DFT results

Task: estimate the r2SCAN result for orthorhombic SrRhCd$_2$(1 1 2) surface [Cmcm].
Answer: work function φ 3.34 eV

Q: What does r²SCAN+rVV10 give for rhombohedral Hg$_4$In$_5$Te [R$\bar{3}$m]?
A: The bulk elastic modulus is 40 GPa.

Task: estimate the r2SCAN result for the (10-14) surface of CsMnH3 [R-3m].
Answer: surface energy σ 0.25 J/m2

Task: estimate the Boltzmann equation in r²SCAN+U result for orthorhombic BaFe$_2$O$_4$ [Cmc2$_1$] (remark: without scattering by spins).
Answer: r2SCAN+U Boltzmann-transport phonon thermal conductivity anisotropy factor (highest/lowest direction) at room temperature 1.21, κ$_{lat}$ along the lowest-conductivity axis (T = 300 K, BTE, r²SCAN+U) 2.08 W/m·K and average κ$_{lat}$ (r2SCAN+U, 300 K) 2.28 W/m·K